Computed values

[r2SCAN+rVV10] a-Si3N4 with 4.3 NH2/nm² and 4.3 NH/nm², reaction [C4H11N]* + MoO2Cl2 → [C4H11N]·MoO2Cl2 at a full inhibitor layer of butylamine (bound by BuNH2 → C4H11N*; 1.7 per nm²), 1.16 nm² cell (remark: an unconfirmed saddle; one patch of a glass that a learned potential made; the slab has a lower form): Bader atomic charge of the Si atom taking part in the reaction, at the transition state = 3.18 e, Bader atomic charge of the N atom taking part in the reaction, at the transition state = -1.24 e, Bader atomic charge of the Mo atom taking part in the reaction, at the transition state = 2.50 e
[r2SCAN+rVV10] a-SiO2 with Si-CH3 species at an areal density of 4.1 nm⁻², etch step (*O)3Si(CH3) + HF(g) + NH3(g) → (*O)3SiF + CH4(g) + NH3(g) (HF replacing CH3, with NH3 as the proton's relay), at the Si that starts bonded to O at 1.61, O at 1.64, O at 1.66 and C at 1.84 Å, whose 1.84 Å bond breaks, 1.45 nm² cell (remark: one patch of a glass that a learned potential made; one site of one small amorphous model; the saddle covers only a later part of the step; charges from the smooth valence density): atoms-in-molecules charge on the reacting silicon atom in the transition structure = 3.19 e, atoms-in-molecules charge on the reacting carbon atom in the transition structure = -0.50 e, atoms-in-molecules charge on the reacting fluorine atom in the transition structure = -0.86 e, atoms-in-molecules charge on the reacting nitrogen atom in the transition structure = -1.27 e